We ran MS-PBEl on a (110)-oriented Ag4 Sn1 surface [I4/m] (film thickness 13.8 Å) (remark: doubtful: it includes the strain energy of another functional's geometry) and found that its surface formation energy is 0.89 J/m².
When a (101)-oriented Ga4 Sc1 V2 surface [I4/mmm] (film thickness 4.0 Å) is calculated with WC (remark: doubtful: it includes the strain energy of another functional's geometry), the surface formation energy is 1.63 J/m².
We ran SevenNet-l3i5 (machine-learned potential) on a (110)-oriented Ge1 Hf1 Ni1 surface [F-43m] (film thickness 12.3 Å) and found that its surface formation energy is 1.57 J/m².
We ran r2SCAN meta-GGA on a (101)-oriented Ir2 Rh1 surface [I4/mmm] (film thickness 10.5 Å) and found that its surface formation energy is 2.79 J/m².
When a (100)-oriented Ge1 Mg1 V1 surface [P4/nmm] (film thickness 7.6 Å) is calculated with MACE-MPA-0 (machine-learned potential), the surface formation energy is 1.33 J/m².
We ran HSE06 hybrid DFT on a (110)-oriented Al1 Cu1 Ni1 Ti1 surface [F-43m] (film thickness 4.2 Å) (remark: doubtful: it includes the strain energy of another functional's geometry) and found that its surface formation energy is 1.95 J/m².
When the (110) surface of La4YGa5 [P4/mmm] (7.8 Å film) is calculated with HSE06 hybrid DFT (remark: doubtful: it includes the strain energy of another functional's geometry), the surface formation energy is 1.02 J/m².
When a (100)-oriented Ga1 In4 P5 surface [I-4] (film thickness 13.7 Å) is calculated with r2SCAN meta-GGA, the surface formation energy is 1.08 J/m².
When a (110)-oriented Mn1 V3 surface [Fm-3m] (film thickness 6.1 Å) is calculated with DFT (PBEsol), the surface formation energy is 3.11 J/m².
We ran HSE06 hybrid DFT on a (100)-oriented Ca1 La2 Mg5 surface [I4/mmm] (film thickness 7.4 Å) (remark: doubtful: it includes the strain energy of another functional's geometry) and found that its surface formation energy is 0.72 J/m².
We ran GAM on a (010)-oriented O1 S2 Yb2 surface [P21/c] (film thickness 10.0 Å) (remark: doubtful: it includes the strain energy of another functional's geometry) and found that its surface formation energy is 1.00 J/m².
We ran r2SCAN meta-GGA on the (001) surface of MgCo4Ge6 [I-42m] (4.3 Å film) and found that its surface formation energy is 1.59 J/m².
We ran DFT-LDA on a (100)-oriented Au2 Si2 Th1 surface [I4/mmm] (film thickness 8.6 Å) and found that its surface formation energy is 1.43 J/m².
When the (10-10) surface of Ta2NbP3 [R32] (8.2 Å film) is calculated with HSE06 hybrid DFT (remark: doubtful: it includes the strain energy of another functional's geometry), the surface formation energy is 2.77 J/m².
We ran HSE06 hybrid DFT on a (11-20)-oriented Ba1 O3 Zr1 surface [R-3c] (film thickness 8.9 Å) and found that its surface formation energy is 1.23 J/m².
We ran r2SCAN meta-GGA on the (001) surface of BaY3Ru [Pmma] (6.6 Å film) and found that its surface formation energy is 0.58 J/m².
We ran HSE06 hybrid DFT on a (11-20)-oriented Ga4 N3 P1 surface [R3m] (film thickness 8.3 Å) (remark: doubtful: it includes the strain energy of another functional's geometry) and found that its surface formation energy is 0.82 J/m².
We ran HSEsol on a (10-10)-oriented Al1 Y4 Zn3 surface [R-3m] (film thickness 7.2 Å) (remark: doubtful: it includes the strain energy of another functional's geometry) and found that its surface formation energy is 1.40 J/m².
We ran HSE06 hybrid DFT on a (101)-oriented Al1 Au4 Y5 surface [P4/mmm] (film thickness 3.5 Å) (remark: doubtful: it includes the strain energy of another functional's geometry) and found that its surface formation energy is 1.37 J/m².
We ran MACE-MPA-0 (machine-learned potential) on a (110)-oriented Fe1 In1 Rh2 surface [Fm-3m] (film thickness 4.4 Å) and found that its surface formation energy is 1.33 J/m².
We ran PET-OMat-S (machine-learned potential) on a (100)-oriented Gd1 Mn2 Si2 surface [I4/mmm] (film thickness 7.7 Å) and found that its surface formation energy is 1.98 J/m².
When a (100)-oriented Cu2 Ni5 Ti1 surface [I4/mmm] (film thickness 5.4 Å) is calculated with DFT-LDA (remark: doubtful: it includes the strain energy of another functional's geometry), the surface formation energy is 2.98 J/m².
We ran DFT-LDA on a (11-20)-oriented Cs1 S2 Sc1 surface [R3m] (film thickness 5.7 Å) (remark: doubtful: it includes the strain energy of another functional's geometry) and found that its surface formation energy is 0.65 J/m².
When a (100)-oriented Mo2 Pt5 Rh2 surface [C2/m] (film thickness 12.4 Å) is calculated with DFT (PBEsol), the surface formation energy is 2.52 J/m².